Calculated properties

TlB$_{15}$As$_{8}$P$_{8}$ (22-1) surface in C2 by r2SCAN (remark: may be polar) => E$_{surf}$ 1.23 J m-2
molybdenum monoarsenide (10-10) surface in P-6m2 by r²SCAN+rVV10 => E$_{surf}$ 2.15 J m-2
Sr2V3O9 in Cc, (20-1) surface by r²SCAN+U+rVV10 (remark: may be polar) => E$_{surf}$ 0.92 J m-2
Ta$_{2}$NbC$_{2}$ (131) surface in C2/c by r2SCAN => E$_{surf}$ 2.26 J m-2
SrIrP (210) surface in P2$_{1}$3 by r2SCAN => E$_{surf}$ 1.21 J m-2
Ca35AuN12Te18 in P1, (1-20) surface by r²SCAN+rVV10 (remark: may be polar) => E$_{surf}$ 0.73 J m-2
Ca$_{5}$Si$_{2}$N$_{6}$ (11-2) surface in C2/c by r2SCAN => E$_{surf}$ 1.12 J m-2
Hf$_{3}$ZrN$_{3}$ (100) surface in I-43m by r2SCAN => E$_{surf}$ 1.58 J m-2
BeGeN$_{2}$ (010) surface in Pmc2$_{1}$ by r2SCAN => E$_{surf}$ 1.22 J m-2
PdSiS$_{3}$ (10-1) surface in C2/m by r²SCAN+rVV10 => E$_{surf}$ 0.18 J m-2
In7AlAs8 in F-43m, (100) surface by r²SCAN+rVV10 => E$_{surf}$ 0.88 J m-2
FeCoB (010) surface in Fmmm by r2SCAN => E$_{surf}$ 2.82 J m-2
AgZn$_{2}$GaSe$_{4}$ (110) surface in I-42m by r2SCAN => E$_{surf}$ 0.38 J m-2
SrAu$_{2}$Ga$_{2}$ (100) surface in P4/nmm by r2SCAN => E$_{surf}$ 0.87 J m-2
ThSc$_{2}$Fe$_{9}$ (11-26) surface in R-3m by r2SCAN => E$_{surf}$ 2.01 J m-2
La$_{2}$Pd$_{3}$Al$_{2}$ (061) surface in Cmcm by r2SCAN => E$_{surf}$ 1.22 J m-2